compound, method, remark, "E_th (thermochemical, 0 K) [eV]"
SbCl₂ + Br⁺ + 2e⁻ channel in the electron ionization of gas-phase SbCl₂Br, r2SCAN-D4//ωB97X-D3(BJ), not checked against measurements, 14.67
gas-phase dissociative electron attachment e⁻ + SiH3(OEt) → SiH2(OEt)⁻ + H, CCSD(T)//ωB97X-D3(BJ), not checked against measurements, 2.61
F-atom loss on electron ionization of gaseous SiHFClI (products: SiHClI⁺ + F + 2 e⁻), PBE0-D3(BJ)//ωB97X-D3(BJ), not checked against measurements, 13.85
the gas-phase dissociative electron attachment e⁻ + SnFI2 → SnI2⁻ + F, PBE0-D3(BJ)//ωB97X-D3(BJ), not checked against measurements, 1.19